Calculated properties

## a-InGaZnO4 with OH coverage of 6.9 nm⁻², In atom (bonded to 2 O of the surface) of intact adsorbed InCp, coverage 0.86 per nm²
r²SCAN+rVV10 results
remark: one small patch, and a learned potential made the glass; the surface is metastable, as it has a lower form; partly dissociated, with a bond stretched by over 18%
closest In–O contact distance to the surface: 2.23 Å
longest In–O bond length to the surface: 2.40 Å
z coordinate relative to the highest non-hydrogen atom of the slab without adsorbate: 1.6 Å

## C-type (bixbyite) In2O3(111) without adsorbates, surface In atom (bonded to 4 O, and to Cl of the adsorbate; 1.0 Å below the adsorbate-free surface's top heavy atom) beside reacted MoO2Cl2 (split into ClMoO2 (on In and O) and Cl (on In)), coverage 0.56 per nm²
r²SCAN+rVV10 results
remark: other products may be lower
smallest bond length d(In–O): 2.08 Å
max. In-O bond distance: 2.12 Å
length of the In-Cl bond to the adsorbed species: 2.59 Å